* D022 VAl3 (I4/mmm), Rh substituting for V, 1 in 9: BEEF-vdW (remark: doubtful: it includes the strain energy of another functional's geometry) energy of substitution -0.54 eV